Calculated properties

Calculations on a neutral missing Si atom (next to 6 Hf and 3 Ti) in HfTiSi (P31m, #157) (27-atom cell, chemical potentials of the pure elements) with SCAN+rVV10 (remark: doubtful: it includes the strain energy of another functional's geometry) yield a ΔE_f of 4.28 eV.
With LDA, we obtain for a Sc6In2N(111) slab (Fm-3m, #225) (t_film = 5.1 Å) a workfunction of 4.09 eV.